Simulation summary

RhZn₂Al₆ (P31m), V_Al× (13-fold site), 27-atom host supercell, chemical potentials taken from the elemental phases; DFT-r2SCAN; formation energy 0.49 eV
Mo2SeTe3 (P2/m), sheet, 1 layer; rVV10 (remark: doubtful); electron affinity 3.85 eV
Li3LaAs2, (10-10) film, about 11 Å thick, with Ag for the outermost Li; HSEsol; electron affinity 4.52 eV
(0 1 0)-oriented MgHgZnTe₃ surface (Cm), 4.5 Å thick layer; DFT-HSE06; ionization energy 5.93 eV